Compound; Space group; System; Functional; Remark; Result
trigonal N2STh2; P-3m1; -; r²SCAN; -; "one-dimensional rms displacement of Th atoms at 298 K 0.060 Å; one-dimensional rms displacement of N atoms at 298 K 0.075 Å; one-dimensional rms displacement of S atoms at 298 K 0.081 Å"
MoFeGe; F-43m; -; r²SCAN; -; "one-dimensional rms displacement of Mo atoms at 298 K 0.053 Å; one-dimensional rms displacement of Fe atoms at 298 K 0.055 Å; one-dimensional rms displacement of Ge atoms at 298 K 0.060 Å"
orthorhombic AlBa2BiTe5; Cmc2_1; -; r2SCAN+rVV10 and r2SCAN; -; "frequency of the most intense IR-active phonon 231 cm-1; IR intensity of the most intense mode 341 km/mol; infrared intensity sum 2103 km/mol; highest polar LO phonon frequency 342 cm-1"
rhombohedral AgBi2O6Ru; R3; at 300 K; r²SCAN; -; "cubic anharmonicity of the forces at classical thermal amplitudes as a percentage of the harmonic term 17; Γ_4ph as a percentage of Γ_total for heat-carrying phonons 18; wave-like tunneling share of κ_L in percent 42"
orthorhombic copper germanium selenide; Imm2; at 300 K; r²SCAN; -; "Λ_median of heat-carrying phonons 110 nm; median heat-carrier speed 2.2 km/s; median phonon lifetime (heat-carrying modes) 41 ps"
monoclinic indium(III) chloride; C2/m; electrons in the conduction band; r2SCAN+SOC; -; "maximum PF/τ at 300 K with a Seebeck coefficient of at least 100 μV/K in magnitude 2.9 ×10¹⁰ W/(m K² s); maximum PF/τ at 600 K with a Seebeck coefficient of at least 100 μV/K in magnitude 12 ×10¹⁰ W/(m K² s)"
tetragonal Cl5CsPb2; -; valence-band holes; r2SCAN+SOC; -; "thermopower at 300 K for a doping level of 1e+18 cm⁻³ 758 μV/K; thermopower at 300 K for a doping level of 1e+19 cm⁻³ 559 μV/K; thermopower at 300 K for a doping level of 1e+20 cm⁻³ 361 μV/K; thermopower at 300 K for a doping level of 1e+21 cm⁻³ 166 μV/K"
tetragonal FePd2; I4/mmm; -; GGA-PBEsol; -; "a-axis resistivity at 300 K 2.2 μΩ·cm; resistivity ρ_c at T = 300 K 2.6 μΩ·cm"
orthorhombic CuHfRbSSe2; Cmcm; -; r²SCAN; -; "rms displacement u_rms of S along [100] at T = 298 K 0.093 Å; rms displacement of S along the b axis at 298 K 0.106 Å; √⟨u_c²⟩ of S at 298 K 0.078 Å"
monoclinic B5BaKO9; P2_1/c; at 600 K; r²SCAN; -; "κ_L along a 1.7 W/mK; κ_L along b 1.1 W/mK; lattice thermal conductivity along the c axis 0.77 W/mK"
cubic C3Y4; I-43d; -; r2SCAN+SOC; The undoped crystal's own electrons and holes change the coefficient by 10 μV/K or more up to 10¹⁸ per cm³ at 900 K, and the second set's often at heavier doping and lower temperature too. Those values hang on the gap, and on giving electrons and holes the same relaxation time. r2SCAN usually makes a gap too narrow. HSE06 gives these bands a gap of 1.13 eV; "ratio of electrical conductivity to relaxation time at 600 K without doping 0.0032 ×10¹⁸ per Ω m s; ratio of electrical conductivity to relaxation time at 900 K without doping 0.075 ×10¹⁸ per Ω m s"
Zn4MnTe5; I-4; -; r2SCAN+rVV10 and PBEsol+U; -; ε(0) 11.0
NdMgSi2; I41/amd; -; r²SCAN; -; "Nd-projected ⟨ω_ph⟩ 104 cm-1; Mg-projected ⟨ω_ph⟩ 228 cm-1; Si-projected ⟨ω_ph⟩ 271 cm-1"
triclinic CuMnO3; P-1; -; r2SCAN+U; -; "rms displacement u_rms of O along [100] at T = 298 K 0.068 Å; rms displacement of O along the b axis at 298 K 0.067 Å; √⟨u_c²⟩ of O at 298 K 0.069 Å"
rhombohedral BiCuP2Se6; R-3; -; r2SCAN+rVV10; -; "one-dimensional rms displacement of Bi atoms at 298 K 0.138 Å; one-dimensional rms displacement of Cu atoms at 298 K 0.169 Å; one-dimensional rms displacement of P atoms at 298 K 0.125 Å; one-dimensional rms displacement of Se atoms at 298 K 0.145 Å"
orthorhombic Ba2HfS5Zn; Cmc2_1; -; r²SCAN; signs depend on the cell's orientation; "d31 coefficient for second-harmonic generation -3.03 pm/V; d33 coefficient for second-harmonic generation 1.87 pm/V; d32 coefficient for second-harmonic generation 1.30 pm/V"